Computed values

## Ga2 Se1 Si1 (I-42d, #122)
DFT-PBEsol results
elastic constant C13: 44.88 GPa
elastic constant C33: 96.26 GPa
elastic constant C44: 43.23 GPa
Poisson's ratio (Hill average): 0.266
longitudinal speed of sound in a polycrystal: 4.916 km/s
transverse speed of sound in a polycrystal: 2.777 km/s